First-principles data

oxygen vacancy near the a-Al2O3/a-SiO2 interface, 0.1 Å into the amorphous SiO2 from interface 2, at a site bonded to 1 Al + 1 Si / TASK (remark: one site in one model; a metastable level in HSE06; includes a wider rearrangement of the stack; not converged with the cell's size; the same calculation in HSE06 missed its lab check) / transition level above valence band of amorphous Al2O3 (+1/0) 0.63 eV